First-principles data

We ran DFT (LDA) on In substituting for Zn in Zn3Al2Se6 [R3] (16.7% In substitution) and found that its calculated largest energy gap near the Fermi level is 1.149 eV and its calculated energy of the lowest unoccupied state relative to the highest occupied state is 0.000 eV.
We ran DFT (r2SCAN) on ordered CuGaTe0.5S1.5 [C2] and found that its ΔHf is -0.6 eV/atom.
When Nb substituting for Au in purple plague (AuAl2) [Fm-3m] (1 in 8) is calculated with BEEF-vdW (remark: doubtful: it includes the strain energy of another functional's geometry), the substitution energy E_sub is 2.4 eV.
When Y6Sn3N2 [I4/mmm] is calculated with DFT (PBEsol), the ΔHf is -1.2 eV/atom.
When Mg3HgZn2S6 [Cm] is calculated with DSH, the calculated largest energy gap near the Fermi level is 3.583 eV and the calculated energy of the lowest unoccupied state relative to the highest occupied state is 3.583 eV.
When Ge substituting for Zn in indium gallium zinc oxide (InGaZnO4) [R3m] (on 1 of 4 sublattice sites) is calculated with SOGGA, the substitution energy E_sub is 1.6 eV.
When the IrCo2Pt(11-20) surface [R-3m] (4.0 Å thin film) is calculated with SOGGA (remark: doubtful: it includes the strain energy of another functional's geometry), the surface energy γ is 2.9 J m-2.
When a thin film exposing the (10-10) face of Sr2NiCu (≈7-Å-thick layer with the outermost Cu substituted by Ag, indices in the ordered crystal's lattice basis) is calculated with DFT (r2SCAN), the electron work function is 2.8 eV.